Within HSE06 on r2SCAN+rVV10 geometries, HfO₂ (Pbcn, SG 60) with lanthanum at 6.25% of cation sites, charge neutrality being kept by oxygen vacancies at 1.56% of oxygen sites (epitaxial constraint: polar phase (111), biaxial strain +3%, orientation of lowest energy for this phase, 1 SQS, Hf₃₀La₂O₆₃) (remark: not checked against measurements) is found to have a calculated band gap Eg (counting any defect levels) of 5.00 eV. Within HSE06 on r2SCAN+rVV10 geometries, Sr-doped antipolar orthorhombic Pbca Hf₀.₅Zr₀.₅O₂ with 3.12% Sr on the cation sites and 1.56% charge-compensating O vacancies on the O sites (epitaxial constraint: polar phase (111), biaxial strain 0%, orientation of lowest energy for this phase, 1 SQS, Zr₁₆Hf₁₅SrO₆₃) (remark: not checked against measurements) is found to have a calculated band gap Eg (counting any defect levels) of 5.58 eV. Ca-doped polar orthorhombic Hf₀.₅Zr₀.₅O₂ (Pca2₁) with Ca on 6.25% of cation sites and charge-compensating vacancies on 3.12% of O sites (epitaxial constraint: polar phase (001), biaxial strain +2%, orientation of lowest energy for this phase, 1 SQS, Hf₁₅Zr₁₅Ca₂O₆₂) was studied in HSE06 on r2SCAN+rVV10 geometries (remark: not checked against measurements), where its calculated band gap Eg (counting any defect levels) equals 5.10 eV. Within r2SCAN+rVV10, a GaSe-like InTe monolayer supported on a polar α-In₂Se₃-like Ga₂Se₃ monolayer (√3×√3 on 2×2 cells, rotated by 30°, the polar layer strained to fit, the polar layer's dipole away from GaSe-type InTe, which lies on its sixfold side) (remark: not checked against measurements) is found to have a calculated band gap Eg of 0.83 eV. Within HSE06 on r2SCAN+rVV10 geometries, polar orthorhombic Hf₀.₅Zr₀.₅O₂ (space group Pca2₁) ((011) film, -1% biaxial strain, one Hf₁₆Zr₁₆O₆₄ SQS, lowest-barrier unconstrained switching path found, 32 f.u.) is found to have a calculated band gap Eg (at the transition state) of 5.79 eV. polar orthorhombic (Pca21) Hf0.5Zr0.5O2 with Gd on 6.25% of the cation sites, Ti on 3.12% of the cation sites and compensating vacancies on 1.56% of the O sites (stress-free, one quasi-random Zr15Hf14Gd2TiO63 cell) was studied in hybrid DFT (HSE06) (remark: not checked against measurements; 4f levels left out), where its calculated band gap Eg (counting any defect levels) equals 4.48 eV. Within HSE06 on r2SCAN+rVV10 geometries, Ba-doped polar orthorhombic Hf₀.₅Zr₀.₅O₂ (Pca2₁) with Ba on 3.12% of cation sites and charge-compensating vacancies on 1.56% of O sites (epitaxial constraint: polar phase (111), biaxial strain +3%, orientation of lowest energy for this phase, 1 SQS, Zr₁₆Hf₁₅BaO₆₃) (remark: not checked against measurements) is found to have a calculated band gap Eg (counting any defect levels) of 5.34 eV. a bilayer of GaSe-type GaInS2 (S-Ga-In-S from the bottom) in AbbA BccB stacking (bottom-up stacking notation, uppercase anions) was studied in r2SCAN+rVV10 (remark: not checked against measurements), where its calculated band gap Eg equals 1.87 eV.